Calculations on an extra Ti atom in amorphous HfAl2O5 (charge +4, mean over cells' lowest sites) with r²SCAN (remark: this method missed its lab check; a learned potential made the glass) yield a nearest-neighbor distance of Ti of 1.79 Å.